Computed values

WMnFeAl (F-43m) by PBEsol -> formation energy -0.3 eV/atom
VPO5 (P4/nmm, no. 129) by optB88-vdW -> formation energy -2.5 eV/atom; vs experiment: VPO5 (phase not stated): formation enthalpy -1658.5 kJ/mol (298 K)
Ti5NbAl2C4 (P-3m1, no. 164) by PBEsol -> formation energy -0.8 eV/atom
CdHg2Zn2Se5 (Imm2, no. 44) by r²SCAN+rVV10 -> formation energy -0.5 eV/atom